PBE+D3 gives ordered CsI0.5Br0.5 (P4/mmm, #123) a c33 of 23.76 GPa and a c44 of 5.60 GPa. PET-MAD-S 1.6 (machine-learned potential) predicts that KBBF (KBe2BO3F2) (-2.25% isotropic strain within the (0001) plane) has an E(ε) − E(0) of 10.58 meV atom⁻¹ and a mean in-plane stress (negative in compression) of -6.491 GPa.